PBE+U run on tetragonal GdRe₄Si₂ (space group P4₂/mnm) finished: calculated gap between filled and empty bands at the mesh's k-points, which can be wider than the band gap (0 if under 0.1 eV) = 0.00 eV
PBE+U run on orthorhombic Li₂CdMnF₇ (space group Imma) finished: calculated gap between filled and empty bands at the mesh's k-points, which can be wider than the band gap (0 if under 0.1 eV) = 1.28 eV
DFT-r2SCAN run on Li6VCr2F18 (space group P-3m1) finished: calculated gap between filled and empty bands at the mesh's k-points, which can be wider than the band gap (0 if under 0.1 eV) = 0.00 eV
DFT-r2SCAN run on monoclinic YFeVO₄ (space group P2₁/m) finished: calculated gap between filled and empty bands at the mesh's k-points, which can be wider than the band gap (0 if under 0.1 eV) = 0.00 eV
PBE+U run on tetragonal Sr₂LaCr₃O₈ (space group P4/mmm) finished: calculated gap between filled and empty bands at the mesh's k-points, which can be wider than the band gap (0 if under 0.1 eV) = 0.00 eV
DFT-r2SCAN run on orthorhombic AgGaVO₄ (space group Imma) finished: calculated gap between filled and empty bands at the mesh's k-points, which can be wider than the band gap (0 if under 0.1 eV) = 0.00 eV
PBE+U run on rhombohedral Ca₄MnV₃O₁₃ (space group R3m) finished: calculated gap between filled and empty bands at the mesh's k-points, which can be wider than the band gap (0 if under 0.1 eV) = 0.00 eV
DFT-r2SCAN run on orthorhombic LiAlVO₄ (space group Imma) finished: calculated gap between filled and empty bands at the mesh's k-points, which can be wider than the band gap (0 if under 0.1 eV) = 0.71 eV
PBE+U run on LiVPO5 (space group Aem2) finished: calculated gap between filled and empty bands at the mesh's k-points, which can be wider than the band gap (0 if under 0.1 eV) = 2.28 eV
PBE+U run on K2MnV4O13 (space group I4mm) finished: calculated gap between filled and empty bands at the mesh's k-points, which can be wider than the band gap (0 if under 0.1 eV) = 1.22 eV
PBE+U run on orthorhombic Ca₃Gd₂Co₁₇Ge₈ (space group Amm2) finished: calculated gap between filled and empty bands at the mesh's k-points, which can be wider than the band gap (0 if under 0.1 eV) = 0.00 eV
DFT-PBE run on TbCo8Si3 (space group C2/c) (remark: 4f levels left out) finished: calculated gap between filled and empty bands at the mesh's k-points, which can be wider than the band gap (0 if under 0.1 eV) = 0.00 eV